DFT results

With transition-state theory on optB88-vdW//r2SCAN+rVV10, we obtain for tetrakis(dimethylamido)hafnium adsorbed on a full inhibitor layer of HCOOH (bound by HCOOH + OH* → CHO2* + H2O; 4.1 per nm²), less one molecule per cell, on a-SiO₂ (4.1 OH/nm²) (at a gas pressure of 10 Pa, in a 1.45 nm² simulation cell) (remark: not checked against measurements; one patch of a glass that a learned potential made; the slab has a lower form; with estimated vibrations) a log10(equilibrium coverage) of the molecularly adsorbed species at 250 °C, as a fraction of sites and with reactions neglected of -7.5. With transition-state theory on optB88-vdW//r2SCAN+rVV10, we obtain for bis(ethylcyclopentadienyl)ruthenium adsorbed on a full inhibitor layer of acetylacetone (enol) (bound by Hacac + NH2* → C5H7O2* + NH3; 3.4 per nm²), less one molecule per cell, on amorphous Si₃N₄ with surface densities of 4.3 NH₂ and 4.3 NH per nm² (at a gas pressure of 10 Pa, in a 1.16 nm² simulation cell) (remark: not checked against measurements; one patch of a glass that a learned potential made; the slab has a lower form; with estimated vibrations) a log10(equilibrium coverage) of the molecularly adsorbed species at 250 °C, as a fraction of sites and with reactions neglected of -4.7. With transition-state theory on rev-vdW-DF2//r2SCAN+rVV10, we obtain for trichloro(cyclopentadienyl)hafnium adsorbed on a full inhibitor layer of acetic acid (bound by AcOH → C2H3O2* + ½ H2; 7.4 per nm²), less one molecule per cell, on clean (110) facet of W (at a gas pressure of 10 Pa, in a 1.48 nm² simulation cell) (remark: not checked against measurements; a better pose may have been missed; with estimated vibrations) a log10(equilibrium coverage) of the molecularly adsorbed species at 250 °C, as a fraction of sites and with reactions neglected of -11.4. With transition-state theory on rev-vdW-DF2//r2SCAN+rVV10, we obtain for H2 adsorbed on a full inhibitor layer of acetylacetone (enol) (bound by Hacac → C5H7O2* + ½ H2; 2.5 per nm²) on bare Ru(0001) (1.57 nm² cell, gas at 10 Pa) (remark: r2SCAN+rVV10 missed its lab check on layers' densities and losses; the adsorbed molecule has a nearly broken bond) a log10(equilibrium coverage) of the molecularly adsorbed species at 250 °C, as a fraction of sites and with reactions neglected of -7.5. Calculations on butanethiol adsorbed on TiN(111) surface with 1 ML of NH at the lattice positions of the next N layer (at a gas pressure of 10 Pa, in a 0.93 nm² simulation cell) with transition-state theory on rev-vdW-DF2//r2SCAN+rVV10 (remark: not checked against measurements) yield a log10(equilibrium coverage) of the molecularly adsorbed species at 250 °C, as a fraction of sites and with reactions neglected of -8.8. With transition-state theory on r2SCAN+rVV10, we obtain for tetrakis(dimethylamido)molybdenum adsorbed on a full inhibitor layer of aniline (bound by aniline → C6H6N* + ½ H2; 2.6 per nm²) on clean (110) facet of Mo (at a gas pressure of 10 Pa, in a 1.54 nm² simulation cell) (remark: not checked against measurements; with estimated vibrations) a log10(equilibrium coverage) of the molecularly adsorbed species at 250 °C, as a fraction of sites and with reactions neglected of -8.3.